Density: theory against experiment

### KGaO2 (Pbca)
| source | value | notes |
|---|---|---|
| DFT-r2SCAN | 3.89 g/cm³ | calculated |
| DFT-HSE06 | 3.83 g/cm³ | calculated |
| expt. | 3.78 g/cm³ | - |

### monoclinic WO2
| source | value | notes |
|---|---|---|
| DFT-HSE06 | 10.86 g/cm³ | calculated |
| rev-vdW-DF2 | 10.66 g/cm³ | calculated |
| DFT-r2SCAN | 10.77 g/cm³ | calculated |
| expt. | 11.05 g/cm³ | - |
| expt. | 10.8 g/cm³ | monoclinic, 298 K |
| expt. | 11 g/cm³ | - |
| expt. | 10.82 g/cm³ | δ, theoretical (X-ray) density |

### CsLaZnTe3 (Cmcm)
| source | value | notes |
|---|---|---|
| DFT-PBE | 4.91 g/cm³ | calculated |
| DFT-PBEsol | 5.3 g/cm³ | calculated |
| DFT-HSE06 | 4.97 g/cm³ | calculated |
| expt. | 5.248 g/cm³ | orthorhombic, 153 K, calculated from X-ray cell |

### malayaite (CaSnSiO5)
| source | value | notes |
|---|---|---|
| DFT-HSE06 | 4.51 g/cm³ | calculated |
| DFT-PBE | 4.37 g/cm³ | calculated |
| DFT-PBEsol | 4.509 g/cm³ | calculated |
| expt. | 4.3 g/cm³ | malayaite |